## MoSi2-type Ti2Zn, Cu_Zn, 1 out of 9
PBEsol results
substitution energy: 0.2 eV

## SnGe3S8 (No. 121)
PBE+D3(BJ) results
remark: doubtful
mean electronic relative permittivity: 6.546
long-wavelength refractive index (mean over directions): 2.558

## hexagonal close-packed Ru(10-10) surface, 18.6-Å-thick slab
PBEsol results
density of states within about 0.2 eV of the Fermi level: 1.040 states/eV per atom

## Sn3Ge5 (P-43m)
PBE results
remark: doubtful: it includes the strain energy of another functional's geometry
formation energy: 0.0 eV/atom